DFT results

(100) Pd3Ni7 surface [C2/m], 12.7 Å thick layer | HSE06 | DOS within ~0.2 eV of EF 0.266 states/eV per atom | spin polarization ratio near the Fermi energy -22.10 % | largest atomic spin magnetic moment 1.244 μB